In experiments on KF (Fm-3m), the formation enthalpy is -567.3 kJ/mol (298 K). According to DFT-HSE06, CsCl-type KF has a heat of formation of -2.69 eV/atom.